* h-BN, B_N–Be_B center, at the experimental lattice constants, 0 charge state, spin-1/2, near-Cs symmetry: PBEsol on HSE06 geometries combined contribution of all boron atoms to the net spin magnetisation 0.70 electrons, combined contribution of all beryllium atoms to the net spin magnetisation 0.08 electrons, combined contribution of all nitrogen atoms to the net spin magnetisation 0.22 electrons